With r2SCAN+U, we obtain for FeO6RbTe (#149) an average Bader charge of Rb of 0.92 e, an average Bader charge of Fe of 2.00 e, an average Bader charge of Te of 3.39 e and an average Bader charge of O of -1.05 e. Calculations on Rb2Yb2SbP (P4mm) with r2SCAN+rVV10 yield an average Bader charge of Rb of 0.71 e, an average Bader charge of Yb of 1.28 e, an average Bader charge of Sb of -1.95 e and an average Bader charge of P of -2.03 e. Calculations on K3FeO2 (P41212) with r2SCAN yield an average Bader charge of K of 0.78 e, an average Bader charge of Fe of 0.39 e and an average Bader charge of O of -1.37 e. Calculations on Cl7Mo3Se (#8) with r2SCAN+U+rVV10 yield an average Bader charge of Mo of 1.53 e, an average Bader charge of Se of -0.54 e and an average Bader charge of Cl of -0.58 e. With r2SCAN+rVV10, we obtain for K4CdCl6 (R-3c) an average Bader charge of K of 0.86 e, an average Bader charge of Cd of 1.19 e and an average Bader charge of Cl of -0.77 e. With r2SCAN, we obtain for AlInPt2Ti2 (#187) an average Bader charge of Ti of 1.31 e, an average Bader charge of Pt of -2.29 e, an average Bader charge of In of 0.36 e and an average Bader charge of Al of 1.59 e. With r2SCAN+U, we obtain for CoF6MgTl2 (#225) an average Bader charge of Tl of 0.88 e, an average Bader charge of Mg of 1.80 e, an average Bader charge of Co of 1.55 e and an average Bader charge of F of -0.85 e. With r2SCAN, we obtain for Ca3Ir3Si8 (#216) an average Bader charge of Ca of 1.32 e, an average Bader charge of Ir of -1.71 e and an average Bader charge of Si of 0.17 e.